We ran r2SCAN meta-GGA on an In atom (bonded to 4 O and 1 H; to 5 O without the defect; 1.78 Å from the defect) at interstitial H (charge -1; as H on metal; nearest metals Zn at 1.7 Å, In at 1.8 Å, Ga at 2.5 Å, Zn at 3.3 Å and Zn at 3.3 Å) in amorphous InGaZnO4 quenched at 270 K/ps (remark: not checked against measurements; a learned potential made the glass; usually not the lowest form at this charge; without the cell's charged background, about 0.2 eV higher per unit of positive charge; with the core hole its sign may differ) and found that its initial-state In 1s core-level binding energy shift relative to the In average in the defect-free film is 0.09 eV and its initial-state In 1s core-level shift (CLS) from the same atom's binding energy in the pristine structure is 0.11 eV.

We ran rev-vdW-DF2 on Ni2 cluster adsorbed on monolayer MoSe2 (before reaction with the surface) (remark: the same calculation in r2SCAN+rVV10 missed its lab check; rests on an intact structure that is metastable against reacting with the surface) and found that its energy of the heaped or upright form less the flat-lying form is 1.16 eV.

We ran r2SCAN+rVV10 on atomic N adsorbed on hydroxylated wurtzite ZnO(10-10), with 3.0 terminal OH, 3.0 bridging OH and 3.0 H2O per nm² (θ = 0.75 nm⁻²) (remark: at best metastable, as a reacted form is lower in r2SCAN+rVV10; a bond of the surface opens) and found that its net charge of the adsorbed species by Bader partitioning is -0.43 e, its adsorption-induced vacuum level shift is 0.16 eV and its absolute Hirshfeld spin moment of the adsorbate is 0.75 Bohr magnetons.

When an O atom (bonded to 3 In and 1 Ga; 2.98 Å from the defect) at interstitial H (charge -1; as H on metal; nearest metals Ga at 1.7 Å, In at 2.0 Å, Ga at 3.3 Å, In at 3.3 Å and In at 3.4 Å) in amorphous indium gallium oxide with an atomic In:Ga ratio of 1:1 is calculated with HSE06 on r2SCAN geometries (remark: such values missed their lab check; a learned potential made the glass; usually not the lowest form at this charge), the ¹⁷O QCC (C_Q) is 3.81 MHz.

When the first intermediate in the aqueous cleavage of the Si-O bond of Si(OSiH3)2Cl-OSiH3 (a cluster model of SiO2) by water (3 further explicit waters, in pure water, associative path; at this point: adduct) is calculated with B3LYP-D4/C-PCM, the Si–O(leaving group) distance is 1.628 Å.

When a neutral Be atom on Al's site in clean (10-10) face of AlN (surface cell area 1.23 nm²) is calculated with RPBE//r2SCAN+rVV10 (remark: r2SCAN+rVV10 missed its lab check; a carrier lies partly on the slab's underside; includes a rearrangement of the surface; may include the trapping of the dopant's carrier), the E_seg(6→2), negative = favourable is -0.40 eV and the ΔE(6→4), negative when favorable is -0.15 eV.

We ran r2SCAN with HSE06 band edges on F in an interstitial position in bixbyite scandium oxide (best-case growth conditions for incorporation, μ_F = -3.14 eV with the elemental standard state as zero) (remark: a lower state may be missing; the guest may have taken a host atom's site; not checked against measurements) and found that its charge-state +3 formation energy (EF at the VB maximum) is -0.08 eV and its charge-state +1 formation energy (EF at the VB maximum) is 0.70 eV.

We ran ωB97M-V//r2SCAN+rVV10 on HCl adsorbed on hydroxylated MgO(111), with 13.1 bridging OH per nm² (non-dissociative adsorption, θ = 1.09 nm⁻²) (remark: not checked against measurements; at best metastable, as a reacted form is lower in r2SCAN+rVV10) and found that its adsorption energy, negative when adsorption is favourable is -0.15 eV.

When the gas-phase oxidative addition of SiH4 to MoCl4 to form MoH(SiH3)Cl4 is calculated with PW6B95-D3(BJ)//ωB97X-D3(BJ) (remark: the same calculation in ωB97M-V missed its lab check on transition metals' reaction enthalpies; a species has a lower, rearranged form), the enthalpy of reaction at 298 K is 118.2 kJ mol⁻¹.

We ran HISS on near-interfacial V_O defect containing 2 added H atoms, a-Al2O3 on a-InGaZnO4 (a-InGaZnO4 side of interface 1, d = 0.2 Å) (remark: one site in one model; a lower structure may be missing; the passivant doesn't stay bonded at the defect; an unsure charge correction; its depth differs with its charge; not checked against measurements) and found that its −ΔE for the capture of 2 free H atoms, EF at the VBM of a-InGaZnO4 is 11.46 eV and its energy released on binding 2 free H atoms, for EF at mid-gap of amorphous InGaZnO4 is 7.90 eV.

We ran scalar-relativistic ωB97M-V on the Ne–P pair (neutral atoms, isolated) (lowest potential curve found, separated-atom asymptote set to zero) (remark: not checked against measurements) and found that its V(r = 0.8 Å) is 86.91 eV, its V(r = 0.9 Å) is 51.83 eV, its V(r = 1 Å) is 31.92 eV, its V(r = 1.1 Å) is 20.35 eV, its V(r = 1.2 Å) is 13.45 eV and its V(r = 1.3 Å) is 9.229 eV.

When CH3CH2OH adsorbed on a (0001) ruthenium surface already carrying 1.9 ethylcyclopentadienyl ligands per square nanometer (1.59 nm² surface supercell) is calculated with optB88-vdW//rev-vdW-DF2 (remark: the same calculation in rev-vdW-DF2 missed its lab check on clean surfaces), the surface binding energy of the adsorbate, Eb (negative if bound) is -0.75 eV.

When MoO2Cl2 adsorbed on a full inhibitor layer of butanethiol (bound by BuSH + OH* → C4H9S* + H2O; 3.1 per nm²) on a-Ta2O5 with a surface OH coverage of 4.7 per nm² (1.27 nm² surface unit cell) is calculated with transition-state theory on rev-vdW-DF2//r2SCAN+rVV10 (remark: not checked against measurements; one patch of a glass that a learned potential made; the slab has a lower form; with estimated vibrations), the log10 of the rate coefficient for molecular desorption in s⁻¹ at 250 °C is 11.8.

When a substrate-free layer, 1.82 nm thick, parallel to the (111) plane of IrAl (Pm-3m) (21 atomic layers, Al-terminated on both sides, T = 300 K, transport along [1-21]) is calculated with PBEsol + non-self-consistent spin-orbit coupling on rescaled r2SCAN geometries (remark: not checked against measurements), the width-normalized ballistic conductance is 8.87 G₀/nm, the conductance per unit cross-section in the ballistic limit is 0.379 ×10¹⁵ S/m², the ballistic conductance per area normalized to the bulk value is 1.22 and the electrical conductivity normalized to the bulk value for the same constant relaxation time is 0.982.

When the reaction O-Ti(OiPr)3* + H2O → O-Ti(OH)(OiPr)2* + iPrOH (co-reactant's ligand exchange; following O-H* + Ti(OiPr)4 → O-Ti(OiPr)3* + iPrOH; the grafted Ti is bonded to one O and one OH of the surface) on OH-terminated anatase TiO2(001) with 4.7 terminal OH groups per nm² (surface cell area 1.28 nm²) is calculated with r2SCAN+rVV10 (remark: other bonds change too), the difference in zero-point energy between the separated products and the separated reactants (products minus reactants) is 0.07 eV.

When a substrate-free alpha-Al2O3 film (R-3c corundum) with (11-20) orientation and 6 layers of cations (reference cell for hkl: 4.8 × 4.8 × 13.0 Å, O → NH substitutions per face: 2 per 36 Å²) is calculated with LDA on r2SCAN+rVV10 geometries (remark: not checked against measurements; sensitive to the arrangement of H), the absolute difference in E_vac between the top and bottom surfaces is 0.00 eV.

When (001)-oriented polar orthorhombic Hf0.5Zr0.5O2 (space group Pca2_1) between short-circuited titanium-terminated TiN(111) electrodes (8 cation planes thick, ordered alloy, rock-salt TiN strained to fit the film, abrupt single-domain model, polarization counted from cubic fluorite, polarized from bottom to top, with one O vacancy between cation planes 1 and 2 from the bottom, on a site that is fourfold in the bulk, one per 79 Å², neutral cell, planes counted from the interface that the polarization points away from) is calculated with r2SCAN+rVV10 (remark: not checked against measurements; the film became distorted at an interface), the shift of the local bands in cation layer 1 caused by the defect, measured from the Fermi energy is 0.08 eV, the shift of the local bands in cation layer 2 caused by the defect, measured from the Fermi energy is 0.06 eV, the shift of the local bands in cation layer 3 caused by the defect, measured from the Fermi energy is 0.01 eV, the shift of the local bands in cation layer 4 caused by the defect, measured from the Fermi energy is 0.00 eV, the shift of the local bands in cation layer 5 caused by the defect, measured from the Fermi energy is 0.00 eV and the shift of the local bands in cation layer 6 caused by the defect, measured from the Fermi energy is -0.01 eV.

When NH2 adsorbed on the Mo(110) surface precovered with 1.7 × 10^14 C6H6/cm² (1.75 nm² surface supercell) is calculated with r2SCAN+rVV10//rev-vdW-DF2 (remark: the same calculation in rev-vdW-DF2 missed its lab check on clean surfaces), the formation energy referenced to gas-phase NH3 and H2 is -1.22 eV.

When the reaction HCHO* → HCO* + H* on Ir(111) is calculated with r2SCAN+rVV10//rev-vdW-DF2 (remark: the same calculation in rev-vdW-DF2 missed its lab check; the saddle is mainly another motion than the bond's breaking), the reaction barrier measured from the adsorbed reactant is 0.21 eV and the transition-state level on the energy profile, with the gas-phase reactant as zero is -1.12 eV.

When a Bi-for-Si substitution in alpha-silicon nitride (Wyckoff position 6c, coordinated by 4 N at an average distance of 1.74 Å) is calculated with DD-RSH-CAM (remark: a further charge may be stable; the carriers may be the host's own; a charge may not be stable; this method missed its lab check), the lowest stable net charge is -5 e.

We ran DFT-LDA on wurtzite GaN co-doped with Zn (16.7% of cation sites) and Ge (16.7% of cation sites) (fully relaxed, single Ga32Zn8Ge8N48 SQS) (remark: the same calculation in r2SCAN+rVV10 missed its lab check) and found that its electronic dielectric constant in the basal plane is 5.99 and its high-frequency dielectric constant parallel to the c axis is 6.20.

When Gd-substituted wurtzite GaN (8.33% cation-site substitution) ((0001) film, -2% epitaxial strain, one Ga44Gd4N48 SQS supercell) is calculated with DFT-LDA (remark: not checked against measurements), the lattice parameter a is 3.145 Å and the cell parameter c is 5.251 Å.

We ran ωB97M-V//ωB97X-D3(BJ) on the gas-phase dissociation TaEtCl⁺ (rearranged) → TaCl⁺ + C2H5 (remark: not checked against measurements) and found that its D(0 K) is 3.75 eV.

When polar orthorhombic (space group No. 29) ZrO2 co-substituted with Gd (6.25% of cation sites) and Ga (6.25% of cation sites) plus compensating O-site vacancies (3.12% of O sites) (fully relaxed (zero stress), one Zr28Gd2Ga2O62 SQS realization, single ferroelectric domain, Voigt axes 1 ∥ long lattice vector and 3 ∥ P counted from fluorite) is calculated with r2SCAN+rVV10 (remark: not checked against measurements), the e31 is 0.57 C m⁻², the e32 is -3.76 C m⁻², the e15 is 0.24 C m⁻² and the e24 is 0.94 C m⁻².